DFT results

Ga4Te5Se (space group P1, no. 1) by HSE06 → energy of mixing ΔE_mix (reference states: Ga2Se3 and Ga2Te3, both in space group Cc) 2.372 meV/atom